Simulation summary

## beta-trisilicon tetranitride, nearest-neighbor B_Si–B_Si pair
PBE0 results
(-/2-) double acceptor level above the valence band: 2.29 eV